When the oxidation of the Ge–Sn linkage in the GeSn model compound GeH2(OH)–SnH3 with AcOOH in H2O (one-step oxidation pathway at c_etchant = 1 M, model with 3 additional explicit H₂O) is calculated with ωB97M-V/SMD//B3LYP-D4 (remark: this method missed its lab check; B3LYP-D4 and ωB97M-V disagree, so the saddle may be misplaced; probably too high, as this functional overestimates saddles with a long O-O bond), the Gibbs energy barrier at 25 °C (largest rise from the reactants or any minimum reached first) is 123.3 kJ/mol, the log10 of the Eyring rate per bond in s⁻¹ (25 °C, 1 mol/L of etchant) is -8.8 and the log10 of the second-order Eyring rate constant per bond in L mol⁻¹ s⁻¹ (25 °C, dilute limit) is -8.8.
When the aqueous-phase H3O⁺-promoted hydrolysis of the Si–N linkage in a Si(OSiH3)3-NHSiH3 cluster representing silicon oxynitride (3 extra explicit H2O, [etchant] = 1 M, associative pathway) is calculated with PBE0-D3(BJ)/SMD//B3LYP-D4 (remark: this method missed its lab check; ωB97M-V's Si-N barriers are far below those from measured etch rates), the Gibbs energy barrier at 25 °C (largest rise from the reactants or any minimum reached first) is 59.5 kJ/mol and the log10 of the Eyring rate per bond in s⁻¹ (25 °C, 1 mol/L of etchant) is 2.4.